{"formula": "Ir", "sg": "No. 225", "case": "unsupported (111) film with a thickness of 1.78 nm, made, thickness: 8 atomic layers, top-side adsorbate: ordered N at 7.8 atoms/nm², temperature: 300 K, transport direction: [101̄]", "xc": "PBEsol on rescaled r2SCAN geometries", "remark": "not checked against measurements", "ballistic conductance divided by width (Gb/W) [G₀/nm]": 33.5, "conductance per unit cross-section in the ballistic limit [×10¹⁵ S/m²]": 1.47, "per-area ballistic conductance ratio (G/A)/(G/A)_bulk": 0.718, "σ/σ_bulk (same constant τ)": 0.505, "ballistic conductance normalised by that of the bare film for the same transport direction": 0.845}
{"formula": "amorphous Si₄₀O₇₀ cell representing SiOₓ at x = 1.75", "case": "reaction Si-O + H2O → Si-OH + H-O of one molecule with one Si-O bond, one representative site, d(Si–O) = 1.63 Å, ∠Si–O–Si = 139°, attacked Si bound to 4 O, leaving O to 2 Si", "xc": "r2SCAN+rVV10", "remark": "barely checked against measurements; the glass is a bond-switching model; probably about 0.2 eV too low, to judge by coupled cluster on molecules; the highest of 2 saddles; a higher saddle may lie on the way", "saddle-point energy (isolated molecule + pristine glass taken as zero) [eV]": 1.46, "activation energy relative to the molecule's lowest-energy state next to the bond [eV]": 2.08}
{"formula": "amorphous SiO₂ with an OH coverage of 4.1 nm⁻²", "case": "etch step (*O)2SiF2 + HF(g) → (*O)SiF3 + *OH (HF breaking the Si-O back bond; once the site has reacted with 1 HF), initial first coordination shell of one Si: F at 1.57, 1.58 Å and O at 1.59, 1.61 Å, in-plane cell area 1.45 nm²", "xc": "r2SCAN+rVV10", "remark": "one patch of a glass that a learned potential made; one site of one small amorphous model; the surface is metastable, as it has a lower form", "Si-F separation at the saddle point (bond formed in the reaction) [Å]": 1.88, "O-H separation at the saddle point (bond formed in the reaction) [Å]": 1.19, "F-H separation at the saddle point (bond broken in the reaction) [Å]": 1.18, "Si-O separation at the saddle point (bond broken in the reaction) [Å]": 1.74, "lower bound on the imaginary-mode wavenumber of the transition state [cm^-1]": 805}
{"formula": "a shorted capacitor of wurtzite AlN (0001) between W(110) electrodes", "case": "6 cation planes thick, bcc W strained to fit the film, abrupt single-domain model", "xc": "r2SCAN+rVV10", "remark": "the same calculation in HSE06 missed its lab check; the film is so thin that its interfaces distort its middle", "electron barrier height for polarization directed away from the interface [eV]": 2.08, "electron barrier Φe at the interface with positive bound polarization charge [eV]": 2.97, "hole Schottky barrier height with polarization pointing away from the interface [eV]": 2.87, "depth of the valence-band maximum below the electrode Fermi level (P toward the interface) [eV]": 1.99}
{"formula": "dissociation of adsorbed MoO₂Br into MoO₂* and Br* on Si-terminated t-MoSi₂(112) (tetragonal)", "xc": "optB88-vdW//rev-vdW-DF2", "remark": "this method puts whole depositions too far uphill; the surface itself rearranges", "reaction energy at infinite separation of the adsorbed species [eV]": -0.18}
{"formula": "hydroxylated (1̄11) face of monoclinic-phase HfO₂ bearing 2.3 terminal and 2.3 bridging OH groups per square nanometer", "case": "N atom (in C4H11HfN2; bonded to 2 C and Hf, and to Hf of the surface; N-C 1.47 to 1.48 Å, N-Hf 2.16 Å, N-surface Hf 2.55 Å) of the adsorbed product of the step O-Hf(NMe2)3* → O-Hf(NMe2)(NMeCH2)* + HNMe2 (earlier: Hf(NMe2)4 binds at O-H and loses NMe2 as HNMe2), 0.76 nm⁻² coverage", "xc": "r2SCAN on r2SCAN+rVV10 geometries", "remark": "the product may have lower forms", "net Bader charge of the nitrogen atom in the ground state [e]": -1.31, "Bader charge of N with the core hole (hole charge included) [e]": -1.22, "increase in the adsorbate's Bader electron population with the core hole (an overestimate of the charge transfer)": 0.23}
{"formula": "amorphous phase of In-Ga-Zn-O with 1:1:4 cation stoichiometry", "case": "Ga atom (bonded to 4 O; 3.98 Å from the defect) at an O vacancy (charge +2; the missing O was bonded to 1 In, 1 Ga and 1 Zn; nearest metals In at 2.3 Å, Zn at 2.5 Å, Ga at 2.7 Å, In at 3.4 Å and In at 3.5 Å)", "xc": "HSE06 on r2SCAN geometries", "remark": "such values missed their lab check; a learned potential made the glass", "C_Q (e²qQ/h) of ⁷¹Ga [MHz]": 10.0}
{"formula": "wurtzite GaN", "case": "gallium–nitrogen divacancy (VGa–VN), charge +2, spin 1, about Cs symmetry, nucleus: N with 4 Ga at 1.94 to 1.95 Å, 3.0 Å from the atom with the most spin, mean of 2 alike", "xc": "PBEsol on HSE06 geometries", "isotropic hyperfine parameter A_iso of ¹⁴N [MHz]": 1.43, "¹⁴N dipolar HFCC A_dip (A∥ = A_iso + 2A_dip) [MHz]": 1.21, "quadrupolar coupling constant CQ for nitrogen-14 [MHz]": -0.10, "atomic spin population (Voronoi partitioning) [electrons]": 0.045}
{"formula": "2H-MoSe2", "sg": "P63/mmc", "case": "interstitial Cl", "xc": "hybrid DFT (HSE06)", "remark": "a lower state may be missing; this method missed its lab check", "highest thermodynamically stable charge state [e]": 1, "lower end of the stable charge-state range [e]": -1}
{"formula": "a-SiCN:H with 39 at.% H (modeled as Si₃₆N₂₂C₂₈H₅₄)", "case": "one Cl2 molecule, lowest-energy site in one cell, centered 2.69 Å from the nearest atom of the pristine glass, shortest contact Cl–H 2.37 Å", "xc": "r2SCAN+rVV10", "remark": "not checked against measurements; the glass is a bond-switching model; for the intact gas, which may also react with the glass", "solution energy (relative to the free gas, negative if bound) [eV]": -0.38, "zero-point correction to the dissolution energy [eV]": 0.02}
{"formula": "amorphous Al₂O₃ with 7.2 OH/nm²", "case": "dicarbonyl(methylcyclopentadienyl)(nitrosyl)molybdenum adsorbed, 1.11 nm² periodic slab model", "xc": "transition-state theory on HSE06-D3(BJ)//r2SCAN+rVV10", "remark": "not checked against measurements; one patch of a glass that a learned potential made; the slab has a lower form", "Arrhenius activation energy for molecular desorption (250 °C) [eV]": 1.08, "common logarithm of k_des in s⁻¹ for the molecularly adsorbed species leaving intact at 150 °C": 5.6, "common logarithm of k_des in s⁻¹ for the molecularly adsorbed species leaving intact at 250 °C": 8.1, "common logarithm of k_des in s⁻¹ for the molecularly adsorbed species leaving intact at 350 °C": 9.7, "common logarithm of k_des in s⁻¹ for the molecularly adsorbed species leaving intact at 450 °C": 10.9}
{"formula": "gas-phase reaction Zr(OH)4 → Zr(OH)3 + OH", "xc": "a collision-limit estimate on PBE0-D3(BJ)", "remark": "not checked against measurements", "common logarithm of an upper bound on the high-pressure-limit rate constant in s⁻¹ at 200 °C": -39.2, "common logarithm of an upper bound on the high-pressure-limit rate constant in s⁻¹ at 300 °C": -29.5, "common logarithm of an upper bound on the high-pressure-limit rate constant in s⁻¹ at 400 °C": -22.8}
{"formula": "Al(CH₃)₂Cl* + TaF₅* → Al(CH₃)₂ClF* + TaF₄* on Al₃Ta(110) (Al termination)", "xc": "harmonic transition-state theory on rev-vdW-DF2", "remark": "this method missed its lab check on barriers; further bonds break past the saddle", "log₁₀(k1/s⁻¹), forward step, per site with θ = 1 for each adsorbed reactant, T = 200 °C": 9.6, "log₁₀(k1/s⁻¹), forward step, per site with θ = 1 for each adsorbed reactant, T = 300 °C": 10.1, "log₁₀(k1/s⁻¹), forward step, per site with θ = 1 for each adsorbed reactant, T = 400 °C": 10.5, "base-10 logarithm of the per-site reverse rate constant in s⁻¹ at 300 °C and unit coverages": 5.3}
{"formula": "gaseous HfHF3⁻", "case": "doublet, anion of: trifluorohydridohafnium", "xc": "ωB97X-D3(BJ)", "zero point energy (ZPE) [eV]": 0.277, "smallest harmonic wavenumber [cm^-1]": 89, "maximum harmonic wavenumber ν̃_max [cm^-1]": 1502}
{"formula": "gas-phase dissociative ionization e⁻ + AlMe2(SiH3) → AlMe(SiH3)⁺ + CH3 + 2 e⁻", "xc": "PBE0-D3(BJ)//ωB97X-D3(BJ)", "remark": "not checked against measurements", "thermochemical reaction threshold ΔE(0 K) [eV]": 9.57}
{"formula": "a-InGaZnO₄ (cooling rate 3 K/ps)", "case": "Ga atom (bonded to 4 O; 1.87 Å from the defect) at an O vacancy (charge +2; the missing O was bonded to 2 Ga and 1 Zn; nearest metals Ga at 1.9 Å, Ga at 2.0 Å, Zn at 2.7 Å, Zn at 2.8 Å and Zn at 3.2 Å)", "xc": "DFT (r2SCAN)", "remark": "such values missed their lab check; a learned potential made the glass", "C_Q (e²qQ/h) of ⁷¹Ga [MHz]": 24.8, "asymmetry ηQ of the quadrupole coupling tensor": 0.46}
{"formula": "vacancy of Se beside a vacancy of Se across the layer in free-standing monolayer SnSe (puckered)", "xc": "rev-vdW-DF2", "remark": "such values missed their lab check", "charge-state transition level (-/0) referenced to the VBM [eV]": 0.83, "charge-state transition level (-/0) under the CBM [eV]": 0.18, "ε(0/-1) vs. vacuum [eV]": -3.70}
{"formula": "oxidative attack of aqueous ClO⁻ on the Ge–Si bond of the Ge(SiH₃)(OH)₂–SiH₃ cluster model of SiGe", "case": "3 more waters included explicitly, 1 mol dm⁻³ etchant, oxidation proceeds stepwise", "xc": "r2SCAN-D4/SMD//B3LYP-D4", "remark": "this method missed its lab check", "free energy of the pre-reaction complex with respect to the isolated reactants at 25 °C [kJ/mol]": 11.6, "Gibbs energy of activation Δ‡G for TS1 measured from the isolated reactants (formation of the Si-O bond, 25 °C) [kJ/mol]": 32.9, "free energy of the intermediate before bond cleavage with respect to the isolated reactants at 25 °C [kJ/mol]": 23.2, "Gibbs energy of the second transition state relative to the separated reactants (Ge-O forms, Ge-Si breaks and O-Cl breaks, 25 °C) [kJ/mol]": 12.2, "Gibbs free energy change from the separated reactants to the product complex at 25 °C [kJ/mol]": -417.0}
{"formula": "originally adsorbate-free bixbyite Y₂O₃(111) following oxygen-to-chlorine exchange (1.5 O removed per nm², 2 Cl added per O removed)", "case": "in-plane supercell area: 1.94 nm2", "xc": "r2SCAN+rVV10", "broken backbonds per supercell": 0.0}
{"formula": "interstitial H₂ in an amorphous In–Ga–Zn oxide with atomic ratio In:Ga:Zn = 1:2:1", "case": "EF at the CBM, relative to H₂ gas", "xc": "hybrid DFT (HSE06)", "remark": "a learned potential made the glass; not checked against measurements", "standard deviation of the formation energy of intact H₂ over void-adjacent sites in charge state 0 [eV]": 0.10}
{"formula": "the product complex of the gas-phase ligand exchange SnCl4 + Al(C2H5)3 → Sn(C2H5)Cl3 + Al(C2H5)2Cl", "case": "singlet", "xc": "r2SCAN-D4//ωB97X-D3(BJ)", "remark": "not checked against measurements", "H_rel (298 K, separated reactants as zero) [kJ/mol]": -176.0}
{"formula": "gaseous SbOF2", "case": "name: difluorooxoantimony", "xc": "ωB97M-V//ωB97X-D3(BJ)", "O(2p) character of the hole left by vertical ionisation [%]": 93, "rms radius of the orbital vacated by ionization without geometry relaxation [Å]": 1.0}
{"formula": "bare InP(110) surface", "case": "reaction Sb (adatom) + P (top layer) → Sb (top layer) + P (adatom) (an adatom's exchange into the top layer), 1.47 nm² simulation cell", "xc": "rev-vdW-DF2//r2SCAN+rVV10", "remark": "not checked against measurements", "reaction energy [eV]": 0.70}
{"formula": "[RhCl₄(H₂O)₂]- (solvent: water)", "case": "octahedral, S = 0", "xc": "ωB97M-V/SMD//B3LYP-D4 with no outer waters", "Rh IAO atomic charge [e]": 1.02, "average IAO charge per Cl ligand [e]": -0.59, "⟨q_IAO⟩ of the H₂O ligands [e]": 0.16, "IAO charge on the most positive H [e]": 0.435}